{"compound": "NbCrMn4", "space_group": "F-43m, no. 216", "method": "r2SCAN", "Nb-site Vzz [×10²¹ V/m²]": -0.90, "asymmetry parameter of the electric field gradient at Nb": 0.00, "Nb quadrupolar coupling constant CQ (absolute value) [MHz]": 6.94, "max. NQR freq. (Nb) [MHz]": 1.16, "Cr-site Vzz [×10²¹ V/m²]": 0.17, "asymmetry parameter of the electric field gradient at Cr": 0.00}
{"compound": "Ca3YSc3Te8", "space_group": "R-3m, no. 166", "method": "r2SCAN+rVV10", "Ca-site Vzz [×10²¹ V/m²]": 0.33, "asymmetry parameter of the electric field gradient at Ca": 0.43, "Ca quadrupolar coupling constant CQ (absolute value) [MHz]": 0.329, "max. NQR freq. (Ca) [MHz]": 0.069, "Y-site Vzz [×10²¹ V/m²]": -0.25, "asymmetry parameter of the electric field gradient at Y": 0.00}
{"compound": "HfNbIn2", "space_group": "P4/mmm", "method": "r2SCAN", "Hf-site Vzz [×10²¹ V/m²]": 17.9, "asymmetry parameter of the electric field gradient at Hf": 0.00, "Hf quadrupolar coupling constant CQ (absolute value) [MHz]": 1462, "max. NQR freq. (Hf) [MHz]": 313, "Nb-site Vzz [×10²¹ V/m²]": 5.48, "asymmetry parameter of the electric field gradient at Nb": 0.00}
{"compound": "NaTlBaO3", "space_group": "C2/c, no. 15", "method": "r2SCAN", "Ba-site Vzz [×10²¹ V/m²]": -1.63, "asymmetry parameter of the electric field gradient at Ba": 0.47, "Ba quadrupolar coupling constant CQ (absolute value) [MHz]": 9.31, "max. NQR freq. (Ba) [MHz]": 4.82}
{"compound": "Y4TeSe3", "space_group": "Pm-3m", "method": "r2SCAN+rVV10", "Te-site Vzz [×10²¹ V/m²]": 0.00, "Se-site Vzz [×10²¹ V/m²]": 0.54, "asymmetry parameter of the electric field gradient at Se": 0.00}
{"compound": "Zr2V3Ni", "space_group": "P63/mmc, no. 194", "method": "r2SCAN", "Zr-site Vzz [×10²¹ V/m²]": -5.13, "asymmetry parameter of the electric field gradient at Zr": 0.15, "Zr quadrupolar coupling constant CQ (absolute value) [MHz]": 21.8, "max. NQR freq. (Zr) [MHz]": 6.52, "V-site Vzz [×10²¹ V/m²]": -2.60, "asymmetry parameter of the electric field gradient at V": 0.01}
{"compound": "Ti2Ni2InBi", "space_group": "I-42d, no. 122", "method": "r2SCAN", "Bi-site Vzz [×10²¹ V/m²]": 6.04, "asymmetry parameter of the electric field gradient at Bi": 0.00, "Bi quadrupolar coupling constant CQ (absolute value) [MHz]": 61.6, "max. NQR freq. (Bi) [MHz]": 10.3}
{"compound": "Rb4GaBr5", "space_group": "I4, no. 79", "method": "r2SCAN+rVV10", "Rb-site Vzz [×10²¹ V/m²]": -1.23, "asymmetry parameter of the electric field gradient at Rb": 0.78, "Rb quadrupolar coupling constant CQ (absolute value) [MHz]": 3.96, "max. NQR freq. (Rb) [MHz]": 2.17, "Ga-site Vzz [×10²¹ V/m²]": -4.97, "asymmetry parameter of the electric field gradient at Ga": 0.00}